r²SCAN gives orthorhombic SrScAsO (No. 26) (remark: elastically unstable) an elastic modulus c$_{11}$ of 62.2 GPa, an elastic modulus c$_{12}$ of 45.5 GPa, an elastic modulus c$_{13}$ of 35.2 GPa, an elastic modulus c$_{22}$ of 57.0 GPa, an elastic modulus c$_{23}$ of 29.7 GPa and an elastic modulus c$_{33}$ of 134 GPa.